HgZn4S2Se3 (space group R3m) | MACE-MPA-0 (machine-learned potential) | volume 23.6 Å3/atom
Y2VPO8 (space group #119) | GGA-PBEsol | static relative permittivity 10.5
Cu2O (space group Pn-3m), +3% uniaxial strain along [110] | GGA-PBEsol | wavenumber of the lowest-lying optical phonon at the Brillouin zone centre (negative if imaginary) 65.76 cm-1
ordered CdS0.6Te0.4 (space group #119), under uniaxial strain of -1.5% in the [001] direction | revPBE0 | calculated direct gap E_g,dir 2.134 eV
RbVBr6 (space group #12), constrained to the CsVBr6 lattice | r2SCAN+rVV10 | calculated direct gap E_g,dir 0.470 eV
Zn4Si (space group I-42m) | r2SCAN meta-GGA | electronic density of states near the Fermi level (within about 0.2 eV) 0.280 states/eV per atom | ħω_p (directional average) 6.960 eV | basal-plane Drude plasma energy ħω_p 7.046 eV | intraband plasma energy for polarisation parallel to the c axis 6.785 eV | mean ρ_0 × λ over crystal directions 11.13 10⁻¹⁶ Ω m² | ρλ figure of merit for basal-plane transport 11.02 10⁻¹⁶ Ω m²
Li7O2Cl3 (space group I4/mmm) | GGA-PBEsol (remark: without LO-TO splitting) | top zone-centre optical mode 594 cm-1
LiGaSTe (space group Cc) | r2SCAN0 | calculated direct gap E_g,dir 3.993 eV
ordered Ga0.5Al1.5NSb (space group #115) | GGA-PBEsol | compression modulus 65 GPa
AgSnGaF6 (space group #149), constrained to the NaSnGaF6 lattice | r2SCAN meta-GGA | avg. NN distance r_NN 1.993 Å | mean Ag-site bond distance (CN = 6) 2.355 Å
LaPd2Ga (space group #166) | optB88-vdW | heat of formation -0.83 eV per atom
MoNi (space group #129) | HSE06 hybrid DFT | calculated energy band gap 0.00 eV
Mo3SSe3Te2 (space group #156) | rVV10 | elastic stiffness constant C33 47.14 GPa | elastic stiffness constant C44 1.77 GPa | Hill-averaged Poisson ratio 0.329
ZrTi2GeO8 (space group Cmmm) | HSE06 hybrid DFT | calculated energy band gap 3.58 eV
ordered PbSnS1.5Se0.5 (space group #166) | GGA-PBEsol | volume 25.3 Å3/atom
Ba2ScSnO6 (space group Fm-3m) | SevenNet-l3i5 (machine-learned potential) (remark: without LO-TO splitting) | top zone-centre optical mode 681 cm-1